Calculated properties

At the r2SCAN level, an O atom (bonded to 2 Ga and 1 Zn; 3.60 Å from the defect) at interstitial H (charge +1; as a hydroxyl; nearest metals Ga at 2.4 Å, Ga at 2.4 Å, Ga at 2.8 Å, Ga at 3.0 Å and Ga at 3.1 Å) in amorphous gallium zinc oxide with an atomic Ga:Zn ratio of 5:1 (remark: such values missed their lab check; a learned potential made the glass) shows an electric quadrupole coupling constant C_Q of the O-17 nucleus of 5.88 MHz and an EFG tensor asymmetry of 0.28. According to HSE06 on r2SCAN geometries, an O atom (bonded to 2 In and 2 Ga; 3.72 Å from the defect) at an O vacancy with two H 2.1 and 4.1 Å away (charge +2; as one H on metal and a hydroxyl; the missing O was bonded to 1 In and 2 Ga; the metals nearest to the vacant site are Ga at 2.4 Å, In at 2.5 Å, Ga at 2.6 Å, In at 3.2 Å and In at 3.3 Å) in non-crystalline In–Ga–Zn oxide with [In]:[Ga]:[Zn] = 3:2:1 (remark: such values missed their lab check; a learned potential made the glass) has an electric quadrupole coupling constant C_Q of the O-17 nucleus of 2.74 MHz.